titanium orthosilicate in Cmmm by LDA (VWN) → hole effective mass (harmonic mean over directions) 1.782 m_e
AuInSn intermetallic in Amm2, -2% [001] uniaxial strain by DFT-r2SCAN → average DOS within approximately ±0.4 eV of the Fermi level 0.350 states/eV per atom, energy relative to the unstrained structure 1.797 meV per atom, uniaxial stress (+ tensile, − compressive) -0.915 GPa
Mg4 S2 Se1 Te1 in R3m by DFT-PBEsol → electron band mass 0.21 m_e
Ge1 O2 Sn1 in R$\bar{3}$m by MACE-MPA-0 (machine-learned potential) → volume 15.3 Å³ per atom